Simulation summary

Within r2SCAN+rVV10 with HSE06 band edges, the Cr_i defect in 2H-tungsten diselenide (with the pure elements as reservoirs) (remark: a lower state may be missing; not checked against measurements) is found to have a formation energy with the Fermi level at midgap of 1.96 eV and a lowest-formation-energy charge state at midgap of 1 e.
Within r²SCAN, an extra H atom in amorphous Ta4N5 (in one cell, at the highest saddle of the easiest endless path, with nearby atoms N 1.35, Ta 1.91, Ta 2.03 Å away) (remark: a learned potential made the glass) is found to have an imaginary vibrational frequency of H in the fixed host (lowest of three modes) of 1186 cm⁻¹, a H vibrational frequency (host atoms fixed, middle of three modes) of 1040 1/cm and a highest of the three local vibrational mode (LVM) frequencies of H in the frozen host of 1603 1/cm.
near-interface oxygen vacancy in a-SiO2/a-InGaZnO4, structural model 2 (3.4 Å into the amorphous InGaZnO4 from interface 2, total charge 0, reaction: the O vacancy + H2 → 2 H on its cations) was studied in HISS (remark: one path at one site in one model; not checked against measurements), where its E_IS − E(site⁰) − E(H2, gas) equals 0.59 eV, its energy of the transition state with respect to the neutral site plus free H2 equals 1.12 eV and its relative energy of the final state (zero: separated neutral site and H2 gas molecule) equals 0.20 eV.
Within a collision-limit estimate on r2SCAN-D4//PBE0-D3(BJ), the gas-phase reaction LaCl2(SMe) → LaCl2 + SMe (remark: not checked against measurements) is found to have an upper bound on log10(k∞/s⁻¹) at 200 °C of -21.6, an upper bound on log10(k∞/s⁻¹) at 300 °C of -14.7 and an upper bound on log10(k∞/s⁻¹) at 400 °C of -9.8.
Within r²SCAN, the Ti-C pair (Ti on Al's site and C off-centre on a vacant Ni site) in NiAl in Pm-3m (CsCl type structure, 108-site supercell, 1.96 Å apart, on lattice sites 2.48 Å apart, sharing 3 host neighbours, C beside 1 Ni and 3 Al) is found to have a closest C-Ni contact of 1.94 Å and a distance of the carbon atom from its nominal lattice position of 1.18 Å.
The reaction [C5H7O2]* + Ru(EtCp)2 → EtCp* + [C5H7O2]Ru(EtCp)* (Ru(EtCp)2 = bis(ethylcyclopentadienyl)ruthenium) at a full inhibitor layer of acetylacetone (enol) (bound by Hacac + OH* → C5H7O2* + H2O; 3.6 per nm²), less one molecule per cell, on amorphous Al2O3 with 7.2 OH per nm² (1.11 nm² cell) was studied in ωB97M-V//r2SCAN+rVV10 (remark: not checked against measurements; from a constrained structure, not a true saddle; one patch of a glass that a learned potential made; the slab has a lower form), where its E_TS − E(separated reactants) equals 5.24 eV and its activation barrier relative to the adsorbed state equals 6.11 eV.
Within DD-r2SCAN, the Zr_Y defect in bixbyite yttrium oxide (in its lowest form at each charge) (remark: the supercell may bias an open shell's anisotropy; not checked against measurements) is found to have a strain derivative of the formation energy in charge state 0 under tensile biaxial strain in the (001) plane of 46 meV/%, a strain derivative of the defect formation energy for uniaxial stress along [110] (tensile strain positive), charge state 0, minimum over defect orientations of 5 meV/% and a rate of change of the formation energy with uniaxial-stress tensile strain along [110], q = 0, highest value over orientations of 32 meV/%.
SiCl4 adsorbed on GaN(10-10), with one NH2 on each top Ga and one H on each top N (coverage 1.01 per nm², intact) was studied in r2SCAN+rVV10 (remark: at best metastable, as a reacted form is lower in r2SCAN+rVV10), where its net Bader charge of the adsorbate equals -0.06 e and its adsorbate-induced shift of the vacuum level equals 2.26 eV.
Within ωB97M-V//ωB97X-D3(BJ), gaseous Sb(NMe2)⁻ (anion of: (dimethylamido)antimony) is found to have a 2S+1 (ground state) of 2.
the gas-phase dissociation Mo(NtBu)Cl2⁺ → MoCl2⁺ + NtBu was studied in ωB97M-V//ωB97X-D3(BJ) (remark: not checked against measurements), where its dissociation energy D_0 equals 5.50 eV.
the gas-phase reaction Ir(allyl)(CO)3 → Ir(allyl)(CO)2 + CO was studied in a collision-limit estimate on PBE0-D3(BJ) (remark: not checked against measurements), where its upper bound on log10(k∞/s⁻¹) at 200 °C equals 8.4, its upper bound on log10(k∞/s⁻¹) at 300 °C equals 10.1 and its upper bound on log10(k∞/s⁻¹) at 400 °C equals 11.2.
Within r²SCAN, a Ga atom (bonded to 4 O at 1.84 to 1.86 Å) in InGaZnO4 (amorphous, low density, 5.24 g/cm³) (defect-free, quenched sample 6) (remark: such values missed their lab check; a learned potential made the glass) is found to have a ⁷¹Ga quadrupole coupling C_Q (eQV_zz/h) of 10.6 MHz and an asymmetry parameter η of the electric field gradient tensor of 0.72.
Within DD-RSH-CAM, the Cd_C defect in carbon in Fd-3m, cubic (remark: not converged with the cell's size) is found to have a (-1/-2) double acceptor level above the valence band of 3.68 eV and a (-1/-2) double acceptor level below the conduction band of 1.88 eV.
Within r2SCAN+rVV10, the band of the antisymmetric N-H stretch of NH2 bonded to Al and Hf (one mode per cell) at the reacting site after the step N-H* + HfCl4 → N-HfCl3* + HCl on AlN(10-10) fully covered with Al–NH2 and N–H groups (one adsorbate per top-layer Al or N) (0.9 nm² cell) (remark: the product may have lower forms) is found to have a ⟨d⟩ of the stretching bonds of 1.020 Å.
Within HSE06 on r2SCAN geometries, an O atom (bonded to 3 In and 1 Zn; 2.96 Å from the defect) at an O vacancy holding one H (charge +1; as H on metal; the missing O was bonded to 2 In, 1 Ga and 1 Zn; nearest metals Ga at 2.0 Å, Zn at 2.2 Å, In at 2.4 Å, In at 2.6 Å and In at 2.8 Å) in amorphous In-Ga-Zn oxide (In:Ga:Zn = 4:1:1) (remark: such values missed their lab check; a learned potential made the glass) is found to have an electric quadrupole coupling constant C_Q of the O-17 nucleus of -2.02 MHz.
The reaction O-H* + MoOF4 → O-MoF4(OH)* on wurtzite CoO(0001) with 5.7 bridging OH per nm² (a model of cobalt's native oxide) (1.40 nm² cell, gas at 10 Pa) was studied in transition-state theory on optB88-vdW//r2SCAN+rVV10 (remark: r2SCAN+rVV10 missed its lab check on sticking probabilities; a higher saddle may lie on the way; includes a rearrangement of the surface; its electronic state is in doubt; other bonds change too; the product can fall back, so it assumes a further step that takes 1 s; this method nearly closes the oxide's gap; with estimated vibrations), where its base-10 logarithm of the per-site net rate in s⁻¹ at 150 °C, assuming no competing reactions equals -10.6, its base-10 logarithm of the per-site net rate in s⁻¹ at 250 °C, assuming no competing reactions equals -8.5, its base-10 logarithm of the per-site net rate in s⁻¹ at 350 °C, assuming no competing reactions equals -7.0 and its base-10 logarithm of the per-site net rate in s⁻¹ at 450 °C, assuming no competing reactions equals -6.0.